First-principles data

silanol-terminated SiO2(101) in the α-cristobalite structure, αOH = 4.9 OH/nm² (single silanols only), reaction O-AlMe(OiPr)* + NH3 → O-Al(NH2)(OiPr)* + CH4 (co-reactant's ligand exchange; following O-H* + AlMe2(OiPr) → O-AlMe(OiPr)* + CH4; the grafted Al is bonded to one O and one OH of the surface), 1.63 nm² cell by transition-state theory on RPBE//r²SCAN+rVV10 (remark: r2SCAN+rVV10 missed its lab check on barriers) -> log10 of the rate constant of crossing the barrier in s⁻¹ (from the adsorbed state, 300 °C) -0.7, log10 of the rate constant of crossing the barrier in s⁻¹ (from the adsorbed state, 400 °C) 1.4
rebonded SB steps on clean Si(001)-(2×1), reaction Si3H8(g) → SiH(SiH3)2* + H* (dissociative adsorption) at the two atoms of the upper terrace's last dimer (bare Si and bare Si), 4.73 nm² cell by transition-state theory on r²SCAN+rVV10 (remark: this method missed its lab check on barriers; the steps were kept buckled, though a level form with spins is lower in some methods) -> log10 of the rate constant of crossing the barrier in s⁻¹ (from the adsorbed state, 800 °C) 10.2, log10 of the rate constant of crossing the barrier in s⁻¹ (from the adsorbed state, 1000 °C) 10.6
hydrogen-terminated (100) surface of Si0.5Ge0.5 (2×1 reconstruction, one H per dimer atom), reaction Si-H* + AlMe2(OiPr) → Si-AlMe(OiPr)* + CH4 (ligand exchange on a hydrogen-ended surface), 1.22 nm² cell by transition-state theory on ωB97M-V//r²SCAN+rVV10 (remark: not checked against measurements; one random arrangement of the alloy) -> log10 of the rate constant of crossing the barrier in s⁻¹ (from the adsorbed state, 100 °C) -7.5, log10 of the rate constant of crossing the barrier in s⁻¹ (from the adsorbed state, 200 °C) -3.3, log10 of the rate constant of crossing the barrier in s⁻¹ (from the adsorbed state, 300 °C) -0.5, log10 of the rate constant of crossing the barrier in s⁻¹ (from the adsorbed state, 400 °C) 1.5
clean Ge(001)-2×1, strained by +1.5% in its plane, reaction BH3(g) → BH2* + H* (dissociative adsorption) at the two atoms of one dimer (bare Ge and bare Ge), 2.64 nm² cell by transition-state theory on rev-vdW-DF2//r²SCAN+rVV10 (remark: r2SCAN+rVV10 missed its lab check on barriers) -> log10 of the rate constant of crossing the barrier in s⁻¹ (from the adsorbed state, 300 °C) 11.6, log10 of the rate constant of crossing the barrier in s⁻¹ (from the adsorbed state, 400 °C) 11.9, log10 of the rate constant of crossing the barrier in s⁻¹ (from the adsorbed state, 500 °C) 12.0